| formula | system | functional | smallest aluminum–oxygen internuclear separation (central atom to ligand) [Å] | maximum centre-to-ligand Al–O distance [Å] | O–Al–O interatomic angle [degrees] |
|---|---|---|---|---|---|
| gaseous Al(OEt)2 | name: diethoxoaluminium | ωB97X-D3(BJ) | 1.693 | 1.698 | 118 |